Within r2SCAN, Ni2SnP [Pnma] is found to have a bulk modulus of 140 GPa. La2PtCu3 [Fmmm] was studied in r2SCAN, where its bulk modulus equals 84 GPa. MnMoTeO6 [P2_12_12] was studied in r²SCAN+U+rVV10, where its bulk modulus equals 68 GPa. Sc4NS2 [Cmmm] was studied in r2SCAN, where its bulk modulus equals 97 GPa. Experimentally, MgCrSi2O6 (C2/c) has a bulk modulus of 133 GPa (clinopyroxene HP-C2/c, high-pressure phase). MgCrSi2O6 [C2/c] was studied in r²SCAN+U, where its bulk modulus equals 110 GPa. Within r2SCAN, Mg4B2S6O25 [P-3] is found to have a bulk modulus of 62 GPa. Sc3Pd2Ga4 [C2/m] was studied in r2SCAN, where its bulk modulus equals 108 GPa. Cs3NaMo2O8 [P-3m1] was studied in r2SCAN, where its bulk modulus equals 27 GPa. CaRuRhGe2 [I-4m2] was studied in r2SCAN, where its bulk modulus equals 113 GPa. YGa2Al [P4/mmm] was studied in r2SCAN, where its bulk modulus equals 74 GPa. Within r2SCAN, YAu7Al5 [Imm2] is found to have a bulk modulus of 111 GPa. Within r²SCAN+rVV10, C12H32N2O20P4Sn6 [P-1] is found to have a bulk modulus of 25 GPa. Within r2SCAN, Y2AlS [Cmcm] is found to have a bulk modulus of 74 GPa. Ba2Ni2ClF7 [P2_1/m] was studied in r²SCAN+U, where its bulk modulus equals 68 GPa. Ba3CrS5 [P63/mcm] was studied in r²SCAN+rVV10, where its bulk modulus equals 49 GPa. Within r2SCAN, Cu2AuAl [Pmmn] is found to have a bulk modulus of 153 GPa. C7H4N3OTl [P-1] was studied in r²SCAN+rVV10, where its bulk modulus equals 16 GPa. C15H15FN2OS [Cc] was studied in r²SCAN+rVV10, where its bulk modulus equals 13 GPa. MgSc4S5 [I4/m] was studied in r2SCAN, where its bulk modulus equals 100 GPa. Within r2SCAN, YMgGa [P-62m] is found to have a bulk modulus of 64 GPa. Within r2SCAN, Ca2InSbN [P4/mmm] is found to have a bulk modulus of 62 GPa. Within r2SCAN, Ba6PtO5 [C2/m] is found to have a bulk modulus of 64 GPa. Within r²SCAN+rVV10, MgHg2Se2S [Cmc2_1] is found to have a bulk modulus of 55 GPa. Within r2SCAN, Sr3Sn4Bi [I4/mcm] is found to have a bulk modulus of 33 GPa.